compound & symmetry & theory & calculated minimum direct energy gap [eV] \\
\hline
YTlTe$_2$ & R$\bar{3}$m, No. 166 & HSE06 hybrid DFT & 2.00 \\